Simulation summary

transition-state theory on r2SCAN+rVV10 gives HfCl4 adsorbed on a full inhibitor layer of bis(dimethylamino)dimethylsilane (bound by SiMe2(NMe2)2 + H* → SiC4H12N* + C2H7N; 2.1 per nm²) on amorphous SiO2 with 4.1 OH per nm² (1.45 nm² cell) (remark: not checked against measurements; one patch of a glass that a learned potential made; the slab has a lower form; with estimated vibrations) an Arrhenius activation energy of molecular desorption at 250 °C of 1.10 eV, a log10 of the pre-exponential for desorption of the adsorbed molecule without reaction, in s⁻¹, at 250 °C of 18.0, a common logarithm of k_des in s⁻¹ for the molecularly adsorbed species leaving intact at 150 °C of 4.8, a common logarithm of k_des in s⁻¹ for the molecularly adsorbed species leaving intact at 250 °C of 7.4 and a common logarithm of k_des in s⁻¹ for the molecularly adsorbed species leaving intact at 350 °C of 9.1.

dielectric-dependent range-separated hybrid r2SCAN gives free-standing 2H-MoTe2 monolayer with Au at the Te site (remark: such values missed their lab check) a (+1/0) charge transition level above the VBM of 0.67 eV, a (+1/0) charge transition level below the CBM of 1.23 eV, an ε(+1/0) vs. vacuum of -4.73 eV, a (0/-1) charge transition level above the VBM of 1.29 eV, a (0/-1) charge transition level below the CBM of 0.61 eV and an ε(0/-1) vs. vacuum of -4.11 eV.